Within MACE-MPA-0 (machine-learned potential), the (10-10) surface of Pd5Ni in R32 (4.0 Å film) is found to have a surface energy of 1.55 J/m².